Calculated properties

At the PET-OMat-S (machine-learned potential) level, monoclinic Ta4NbV3Fe4 [No. 10] shows a volume per atom of 14.5 Å3/atom.
At the DFT (r2SCAN) level, chalcopyrite CdGeAs2 [I-42d] (-3.6% biaxial strain in the (100) plane) shows a volume per atom of 24.4 Å3/atom.
According to hybrid DFT (HSE06), tetragonal NiPd5Si3 [No. 119] has a volume per atom of 14.7 Å3/atom.
At the DFT (PBEsol) level, cubic Co7Al [No. 225] shows a volume per atom of 10.7 Å3/atom.